First-principles data

formula	space group	system	theory	remark	calculated band gap [eV]
PtCoSr2O6(100) surface	I4/m	10.5 Å film	HSE06	doubtful	0.61
Ir2Ag3PtNi2Al8	Amm2	-	r2SCAN	-	0.00
Ge3Si3N8	Cc	-	GW (G0W0@PBEsol)	-	4.97
Pt8V(110) surface	I4/mmm	17.6 Å film	HSEsol	-	0.00
PbGaIO6	P312	-	optPBE-vdW	-	2.03
Cu3Ag(110) surface	P4/mmm	7.6 Å film	BEEF-vdW	-	0.00
Mo3V	-	(010)-oriented film, about 9 Å thick ({110} on the underlying cubic axes), with Nb for the outermost V	HSE06	-	0.00
ordered Ta0.8Nb0.2Mo	P4/mmm	-	HSE06	-	0.00
Cu5CoY6(001) surface	Immm	7.2 Å film	HSE06	-	0.00
NiRu2Sc3(110) surface	P4/mmm	9.0 Å film	HSE06	-	0.00
Co5Fe2Ge	Pbam	-	HSE06	-	0.00
ordered Mg0.5Zn0.5Se(010) surface	Pmc2_1	14.2 Å film	HSEsol	-	2.97
Au5Pd4	-	(100)-oriented film, about 8 Å thick ({110} on the underlying cubic axes), with Cu for the outermost Au	r2SCAN	-	0.00
ZnPt5Sc2(100) surface	Pbam	11.1 Å film	HSE06	-	0.00
ZnTi8(001) surface	I4/mmm	3.9 Å film	HSE06	-	0.26
ZnBeS2	-	(010)-oriented film, about 12 Å thick ({10-10} on the underlying hexagonal axes), with Te for the outermost S	HSEsol	-	2.12
PbAgLa	-	(11-20)-oriented film, about 7 Å thick, with Mg for the outermost Ag	HSE06	-	0.00
Zr5AlPb2	I4/mcm	(101) surface, 4.9 Å film	r2SCAN	-	0.00
Bi2Sb6Te9S3	Pm	-	HSE06	-	0.78
Cr3TiTa2P3	Amm2	-	HSE12s	-	0.00
ordered LaP0.8As0.2	-	(001)-oriented film, about 11 Å thick ({110} on the underlying cubic axes), with Sc for the outermost La	HSE06	-	0.00
Th2Ge(101) surface	I4/mcm	4.6 Å film	r2SCAN+rVV10	-	0.00
MoVSi4	Cmme	-	HSE06	-	0.00
GaPdY	Pnma	-	r2SCAN	-	0.00
TiMn2S4(010) surface	C2/m	8.2 Å film	r2SCAN	-	0.00
ordered Mg0.125Hg0.125Zn0.75S0.5Te0.5	Pm	-	r2SCAN0	doubtful	1.50
NiZrSi2(001) surface	Cmcm	3.8 Å film	LDA	-	0.00
RhRuSrSi2	I-4m2	-	MGGAC	-	0.00
Ga3Co4Mg	R-3m	-	HISS	-	0.00
Ca2In	Pnma	(010) surface, 5.3 Å film	PBEsol	-	0.00
Ti3Ga2N	P4132	(001) surface, 5.1 Å film	PBEsol	-	0.00
SnNb2Hf(010) surface	P2_1/m	7.2 Å film	HSE12s	-	0.00